Simulation summary

Task: estimate the HSE06 (partly with r2SCAN force constants) + T-matrix result for As on In's site in bixbyite In2O3 (Ia-3) (S6-symmetric In site, charge +2) (remark: not checked against measurements; the defect's scattering is probably a little low; a charged defect's resonance can depend on the cell's size).
Answer: lowest resonant phonon-scattering frequency (sharp or broad, from the scattering phase shifts) 3.9 THz

Task: estimate the r2SCAN+rVV10 result for one Nb atom on free-standing monolayer 1H-MoS2 with O in place of both S atoms of one column (at the transition state for passing through).
Answer: distance from the sheet's mid-plane 0.84 Å, Bader charge of Nb 1.68 e, Hirshfeld moment of Nb 0.16 μB, net spin moment 1 μB, shortest Nb-O distance 1.94 Å and shortest Nb-S distance 2.46 Å

Q: What does PBEsol on r2SCAN geometries give for tin replacing carbon in Ti2AlC (P6_3/mmc, no. 194) (remark: not checked against measurements)?
A: The solution energy (against bulk Sn and diamond) is 7.09 eV.

Q: What does RPBE//r2SCAN+rVV10 give for the reaction 1/2 Cl2(g) → Cl(surface) on initially bare Rh(111), after adsorbing 12.1 Cl per nm² (0.75 nm² cell) (remark: r2SCAN+rVV10 missed its lab check; a rebuilt layer, which a real surface needn't reach; r2SCAN+rVV10's magnetism here may be an artefact)?
A: The mean reaction energy (from zero up to this coverage) is -0.94 eV and the mean reaction energy (from 8.0 per nm² up to this coverage) is -0.41 eV.

Task: estimate the PBEsol at r2SCAN's lattice result for the beryllium–oxygen complex (Be_In–O_P) in InP (charge +2, Cs symmetry, local vibrational mode: the 3rd highest of 8 found about its light atoms, an asymmetric P-Be-P stretch).
Answer: harmonic wavenumber (64-site cell, one k-point) 577 cm-1

Task: estimate the detailed balance with unit sticking on RPBE//rev-vdW-DF2 result for HI* on tetragonal MoSi2(110) (Mo/Si termination) (remark: the same calculation in rev-vdW-DF2 missed its lab check on binding energies).
Answer: log10 of the desorption rate constant in s⁻¹ (200 °C) 12.6, log10 of the desorption rate constant in s⁻¹ (300 °C) 13.0 and log10 of the desorption rate constant in s⁻¹ (400 °C) 13.2

Task: estimate the RPBE-D3//r2SCAN+rVV10 result for atomic Br on bare m-HfO2 (-111) (coverage 0.76 per nm²) (remark: not checked against measurements).
Answer: adsorption energy (negative if bound) -0.96 eV and adsorption energy (against half a free Br2 molecule) 0.16 eV

Task: estimate the HSE06 result for the sulfur–vacancy complex (S_N–V_Al) in AlN (charge 0, spin 1, about Cs symmetry, nucleus: S with 3 Al at 2.25 Å, part of the defect, 2.98 Å from the atom with the most spin) (remark: the isotropic part lacks core polarization).
Answer: isotropic ³³S hyperfine coupling a 26.7 MHz and axial ³³S hyperfine coupling b (A∥ = a + 2b) 3.17 MHz

Q: What does HSE06 on r2SCAN+rVV10 geometries give for parallel bilayer CdCl2 with AbC BcA stacking (sites lettered from the bottom, anions in capitals) (remark: not checked against measurements)?
A: The valence band maximum relative to the vacuum above (at Γ) is -8.890 eV, the share of the valence band maximum on layer 1 from the bottom is 50 %, the share of the valence band maximum on layer 2 from the bottom is 50 %, the conduction band minimum relative to the vacuum above (at Γ) is -3.670 eV, the share of the conduction band minimum on layer 1 from the bottom is 50 % and the share of the conduction band minimum on layer 2 from the bottom is 50 %.

Q: What does PBEsol on rescaled r2SCAN geometries give for a free-standing 0.89 nm thick (100) film of TaC (Fm-3m) (4 atomic layers) (remark: not checked against measurements)?
A: The excess energy over the bulk crystal (0 K) is 0.282 eV/atom and the excess energy per nominal surface area (0 K) is 1.83 J/m².

Q: What does harmonic transition-state theory on RPBE//rev-vdW-DF2 give for the reaction Al(CH3CH(CH2)CH3)(dmap)* → Al(dmap)* + CH3CH(CH2)CH3* on Al-terminated NiAl(100) (dmap: 1-dimethylamino-2-propoxide) (remark: the saddle has no imaginary mode on a rigid slab)?
A: The log10 of the forward rate constant in s⁻¹ (200 °C) is 5.1, the log10 of the forward rate constant in s⁻¹ (300 °C) is 6.4, the log10 of the forward rate constant in s⁻¹ (400 °C) is 7.2 and the log10 of the backward rate constant in s⁻¹ (300 °C, per site at unit coverages) is 2.2.

Task: estimate the HISS result for the gallium–gallium complex (Ga_Si–Ga_Si) in Si (net spin 1 μB at charge -1 and 0 μB at charge -2) (remark: the pair isn't bound at some charges; such values missed their lab check).
Answer: relaxation energy (charge -1, from the geometry of charge -2) 0.24 eV, Huang Rhys factor (charge -1, from the geometry of charge -2) 10, effective phonon energy (charge -1, along the -1/-2 configuration coordinate) 24 meV, relaxation energy (charge -2, from the geometry of charge -1) 0.27 eV, Huang Rhys factor (charge -2, from the geometry of charge -1) 9.1 and effective phonon energy (charge -2, along the -1/-2 configuration coordinate) 30 meV